The dilute F_O defect in rutile ruthenia was studied in DFT-r2SCAN, where its enthalpy of solution at saturation equals 0.02 eV and its solute relaxation volume equals 2.5 Å³ per solute atom. Within DFT-r2SCAN, a dilute Sn solute in Cr3B4 [Immm] (remark: it replaces Cr) is found to have an enthalpy of solution at saturation of 4.00 eV and a solute relaxation volume of 10.5 Å³ per solute atom. An isolated Si solute atom in ScB9N [No. 166] was studied in DFT-r2SCAN (remark: it replaces Sc), where its enthalpy of solution at saturation equals 1.94 eV and its solute relaxation volume equals 0.6 Å³ per solute atom. A dilute Cu solute in MnB [Cmcm] was studied in DFT-r2SCAN (remark: it replaces Mn), where its enthalpy of solution at saturation equals 1.01 eV and its solute relaxation volume equals 0.6 Å³ per solute atom. An isolated P solute atom in SrCo2Ge2 [No. 139] was studied in DFT-r2SCAN (remark: it replaces Ge), where its enthalpy of solution at saturation equals 0.08 eV and its solute relaxation volume equals -3.5 Å³ per solute atom. An isolated V solute atom in PbOsO3 [No. 227] was studied in DFT-r2SCAN (remark: it replaces Os), where its enthalpy of solution at saturation equals 0.65 eV, its solute relaxation volume equals -1.1 Å³ per solute atom and its solute magnetic moment equals 1.0 μB. Within DFT-r2SCAN, an isolated Pt solute atom in hexagonal yttrium disilicide (remark: it replaces Si) is found to have an enthalpy of solution at saturation of -0.75 eV, a solute relaxation volume of -0.4 Å³ per solute atom and a maximum binding energy between the solute and a neighbouring vacancy of -1.32 eV. Within DFT-r2SCAN, an isolated Sc solute atom in Ti7VN8 [No. 225] (remark: it replaces Ti) is found to have an enthalpy of solution at saturation of 0.10 eV and a solute relaxation volume of 2.8 Å³ per solute atom.